Calculated properties

We ran LAK on r2SCAN geometries on MgZnO₂(Pmc21):Mo_Zn 12.5%, 2.6×10²¹ cm⁻³ (ordered alloy, periodic neutral dopants, undoped r2SCAN lattice, site symmetry m, no SOC) (remark: not checked against measurements; the host is distorted throughout the cell; another form is close in energy, and other methods may prefer it; the valence band edge is ill-defined) and found that its mean energy of the lowest majority-spin Mo d level in the conduction band (above the valence band edge) is 3.68 eV, its bottom of the lowest majority-spin Mo d level in the conduction band (above the valence band edge) is 3.61 eV, its top of the lowest majority-spin Mo d level in the conduction band (above the valence band edge) is 3.74 eV, its filling of the lowest majority-spin Mo d level in the conduction band is 0.0 % and its share on Mo of the lowest majority-spin Mo d level in the conduction band is 72 %.